Simulation summary

compound, case, theory, remark, ν̃_harm [cm^-1]
amorphous SiO2 with 4.1 OH per nm², "band of the symmetric Si-O stretch of O bonded to two Si (mixed with the motion of the slab's own bonds; rock of CH2 bonded to C and Si; one mode per cell) at the reacting site before the step O-H* + O-Si(nPr)Cl2* → (O)2Si(nPr)Cl* + HCl (earlier: Si(nPr)Cl3 binds at O-H and loses Cl as HCl), 1.5 nm² cell", rev-vdW-DF2, "such values missed their lab check in r2SCAN+rVV10; one small patch, and a learned potential made the glass; less sure, as it couples to atoms that were held", 701